Calculated properties

[DFT-HSE06] monoclinic Ga₂O₃, complex formed by Ga-site Ca and O-site F (CaGa–FO), charge +1, spin 1/2, on the O site with 3 Ga at a mean 1.91 Å and the Ga site with 6 O at a mean 2.00 Å, about C1 symmetry, nucleus: Ca with 5 O at 2.13 to 2.31 Å and 1 F at 2.24 Å, part of the defect, 2.31 Å from the atom with the most spin: ⁴³Ca quadrupolar coupling constant CQ = 4.47 MHz, EFG asymmetry parameter η = 0.62, spin density integrated over the atom's Voronoi cell = -0.001 electrons, integrated s spin density inside the atomic PAW sphere = -0.001 electrons, d contribution to the site's PAW-sphere spin magnetisation = -0.001 electrons